Formula  Space group  System  Functional  Result  measured
stannite-type Cu2HgSnSe4  -  uniaxial strain ∥ [110]: +1.5%, transverse dimensions constant  HISS  computed E_g^dir 0.778 eV; E(ε) − E(0) 1.852 meV per atom; σ (uniaxial, tension positive) 1.569 GPa  unstrained Cu2HgSnSe4 (stannite, I-42m): band gap = 0.17 eV (300 K, direct)
MgGeSb2O8  C2/m  -  HSE  computed E_g^dir 2.528 eV  -
RbZn4P2As  P4/mmm, no. 123  -  MS1  computed E_g^dir 0.281 eV  -
Ga3P2As  P3m1, no. 156  -  HSE  computed E_g^dir 2.200 eV  -
Cu2SbNS8  C2  -  HSE06+D3(BJ)  computed E_g^dir 1.746 eV; harmonic average of the effective mass of holes over crystal directions 1.210 m₀; VRH shear modulus G 9.27 GPa; Hill-averaged Young's modulus 24.24 GPa; Poisson's ratio from the Hill-averaged bulk and shear moduli 0.307  -
NaSrInF6  P312, no. 149  at 5 GPa  rMS-RPBEl  computed E_g^dir 6.281 eV  -
hafnium disulphide  Pca21, no. 29  -  HSE  computed E_g^dir 2.310 eV  -
ThSeF2  Pmmn, no. 59  -  HSE  computed E_g^dir 3.351 eV  -